a mean-field microkinetic model on optB88-vdW//rev-vdW-DF2 (worse than guessing on published processes) predicts that thermal ALD of Mo on Mo(110) from Mo(PhEt)2, then chd (doses: 10 Pa for 2 s then 100 Pa for 10 s, with 5 s purges, PhEt: ethylbenzene, chd: 1,3-cyclohexadiene) (remark: this model missed its lab check; the model has no sink for the precursor's carbon, so any that stays limits growth; no growth of Mo, with solid MoC favoured; that may be false, as this functional puts deposition too far uphill) has a net Mo growth per cycle at 100 °C of 0.00 atoms/nm².